DFT results

We ran GGA-PBEsol on a neutral missing tantalum atom (VTa) (3-fold site) in ε-tantalum nitride [P-62m] (36-site supercell, μ_Ta at the Ta-rich limit) and found that its energy of formation is 4.60 eV. We ran DFT-LDA on a neutral missing selenium atom (VSe) (site 4 of 4) in Mo3S4Se4W [Pm] (24-atom supercell, referenced to the pure elements) (remark: doubtful: it includes the strain energy of another functional's geometry) and found that its energy of formation is 3.06 eV.